DFT results

Q: What does vdW-DF2 give for HBr adsorbed at the bare (100) facet of TaC (coverage 0.78 per nm², reacted: split into Br (on Ta) and H (on Ta), 1 Br-H bond opened) (remark: the same calculation in r2SCAN+rVV10 missed its lab check)?
A: The reactive adsorption energy from the gas (negative if exothermic) is -1.85 eV.

Task: estimate the ωB97M-V//r2SCAN+rVV10 result for HBr on the (0001) face of β-Si₃N₄ carrying 6.0 Si–H and 6.0 NH per square nanometre (coverage 0.67 per nm², reacted: split into Br (unbound) and H (on N), 1 Br-H bond opened) (remark: not checked against measurements; other products may be lower).
Answer: reactive adsorption energy from the gas (negative if exothermic) -0.59 eV

Task: estimate the ωB97M-V//r2SCAN+rVV10 result for CoCp2 adsorbed on hydroxylated wurtzite ZnO(0001), with 5.6 bridging OH per nm² (coverage 0.92 per nm², reacted: split into CoC5H5 (on O) and C5H5 (on Zn), 5 Co-C bonds opened) (remark: not checked against measurements; the slab has an unscreened polarization field; other products may be lower).
Answer: reactive adsorption energy from the gas (negative if exothermic) -1.88 eV

Task: estimate the vdW-DF2 result for O₂ on the clean (001) surface of tetragonal β-Mo₂N-type W₂N (coverage 0.68 per nm², reacted: split into 2 × O (on W), 1 O-O bond opened) (remark: the same calculation in r2SCAN+rVV10 missed its lab check; the surface is metastable, as it has a lower form; other products may be lower).
Answer: reactive adsorption energy from the gas (negative if exothermic) -8.06 eV